Calculated properties

## α-CaF2, O_{i} defect
r2SCAN with HSE06 band edges results
remark: a lower state may be missing; the carriers may be the host's own; a charge may not be stable
maximum stable charge state, q_max: 2 e

## GaN, Pt_{Ga} defect
r2SCAN with HSE06 band edges results
remark: a charge may not be stable
maximum stable charge state, q_max: 3 e
q_min (lowest stable charge state): -2 e

## zinc-blende GeSi, Sb_{Si} defect
HSE06 results
remark: a further charge may be stable; this method missed its lab check
maximum stable charge state, q_max: 1 e
q_min (lowest stable charge state): 0.00 e

## GaAl7N8 in Cm, #8, Zr_{Al} defect, atomically ordered alloy, substitution at the 4b Wyckoff site, 4 neighbouring N atoms, average site–N distance 1.89 Å
HSE06 results
remark: a lower state may be missing; a further charge may be stable; this method missed its lab check
maximum stable charge state, q_max: 1 e